DFT results

Q: What does r2SCAN meta-GGA give for CoAl3(11-20) [R-3m] (7.0 Å thick layer)?
A: The density of states N(E) averaged over approximately EF ± 0.2 eV is 0.509 states/eV per atom, the spin polarisation near the Fermi level is -13.53 % and the highest spin moment of any atom is 1.527 Bohr magnetons.

Q: What does MS2 give for a (010) slab of SiCO4 (~8 Å thick, indexed on the ordered crystal's axes, outermost O replaced by Te)?
A: The conduction band minimum below the vacuum level is 3.63 eV.